DFT results

Crystal, Symmetry, Functional, Result
tetragonal La6FeNiIn2, "I4mm, no. 107", DFT (r2SCAN), ωp 3.64 eV; rms electron group velocity at EF 3.99 ×10⁵ m/s; resistivity–mean free path product (ρλ) 15.9 ×10⁻¹⁶ Ω m²; lowest plasma frequency ωp 3.58 eV; maximum plasma frequency 3.66 eV; resistivity scaling figure of merit ρλ for the best axis 15.8 ×10⁻¹⁶ Ω m²
triclinic RbNp2Cl8, "P-1, no. 2", r2SCAN+U, average Bader charge of Rb 0.89 e; average Bader charge of Np 2.29 e; average Bader charge of Cl -0.68 e